Computed values

W2Mo2S3Se5 (Pm), -1.2% biaxial strain in the (001) plane
functional: PBE+D3(BJ)
directionally averaged hole effective mass (harmonic mean): 0.934 mₑ
elastic strain energy: 4.409 meV atom⁻¹
mean in-plane normal stress in the tension-positive convention: -3.076 GPa

Cd₃Be₃S₅Se (No. 156), +2% uniaxial deformation along [0001]
functional: GLLB-SC
directionally averaged hole effective mass (harmonic mean): 0.656 mₑ

Sc2InAlN4 (Pmmm), +1.5% biaxial strain in the (001) plane, other dimensions held
functional: PBEsol
directionally averaged hole effective mass (harmonic mean): 0.309 mₑ
elastic strain energy: 7.328 meV atom⁻¹
mean in-plane normal stress in the tension-positive convention: 7.315 GPa

ScInAlN3 (P3m1)
functional: LDA
remark: doubtful
directionally averaged hole effective mass (harmonic mean): 0.704 mₑ

MgSiO3 (Cm)
functional: PBE+D3
remark: doubtful
directionally averaged hole effective mass (harmonic mean): 1.552 mₑ

YSc₂Al₂N₅ (No. 160), at a pressure of 6 GPa
functional: PBE
remark: doubtful: the gap is so narrow that the bands may be inverted
directionally averaged hole effective mass (harmonic mean): 0.435 mₑ

InGa3N4 (Amm2), -1.5% biaxial strain in the (010) plane
functional: PBE
directionally averaged hole effective mass (harmonic mean): 0.257 mₑ
elastic strain energy: 5.971 meV atom⁻¹
mean in-plane normal stress in the tension-positive convention: -4.916 GPa

WMoSe₄ (No. 187), (0001) plane strained biaxially by +0.5%
functional: r2SCAN
directionally averaged hole effective mass (harmonic mean): 0.793 mₑ

TiGe3O8 (Immm), on the lattice of TiSi3O8
functional: LDA
directionally averaged hole effective mass (harmonic mean): 1.354 mₑ

AlSc₂Ga₃N₆ (No. 156), +2% uniaxial deformation along [0001]
functional: PBEsol
directionally averaged hole effective mass (harmonic mean): 0.715 mₑ
elastic strain energy: 5.349 meV atom⁻¹
uniaxial stress (tension positive): 8.903 GPa

BaGeO₃ (No. 38)
functional: TASK
directionally averaged hole effective mass (harmonic mean): 1.408 mₑ

Sc₂AlN₃ (No. 12)
functional: LDA
directionally averaged hole effective mass (harmonic mean): 0.401 mₑ

ZrSn2SSe5 (P3m1)
functional: LDA
remark: doubtful: the gap is so narrow that the bands may be inverted
directionally averaged hole effective mass (harmonic mean): 0.531 mₑ

rutile-type CaBr₂
functional: PBE
directionally averaged hole effective mass (harmonic mean): 1.742 mₑ

Sr₂HfTiO₆ (No. 38)
functional: PBE
remark: doubtful
directionally averaged hole effective mass (harmonic mean): 1.380 mₑ

Hf2ZrSi3N8 (P1), +2% biaxial strain in the (010) plane
functional: optB88-vdW
directionally averaged hole effective mass (harmonic mean): 1.361 mₑ

ScYSi₂O₇ (No. 5)
functional: r2SCAN
remark: doubtful
directionally averaged hole effective mass (harmonic mean): 2.329 mₑ

PbCdGeS₄ (No. 82)
functional: GLLB-SC
directionally averaged hole effective mass (harmonic mean): 0.981 mₑ

ScIn2BN4 (Pm)
functional: PBE
directionally averaged hole effective mass (harmonic mean): 0.826 mₑ

Cd₃ZnTe₂Se₂ (No. 35)
functional: LDA
directionally averaged hole effective mass (harmonic mean): 0.128 mₑ

Ge₂HfSiN₄O₂ (No. 1)
functional: PBE
directionally averaged hole effective mass (harmonic mean): 3.836 mₑ

beta-ZrNCl, (0001) plane strained biaxially by -1.5%
functional: r2SCAN
directionally averaged hole effective mass (harmonic mean): 0.876 mₑ

AlSbFe2O6 (R3)
functional: PBE
remark: doubtful: the gap is so narrow that the bands may be inverted
directionally averaged hole effective mass (harmonic mean): 1.688 mₑ

AlGaO₃ (No. 161), (0001) plane strained biaxially by +2.4%
functional: LDA
directionally averaged hole effective mass (harmonic mean): 2.147 mₑ
elastic strain energy: 16.20 meV atom⁻¹
mean in-plane normal stress in the tension-positive convention: 12.13 GPa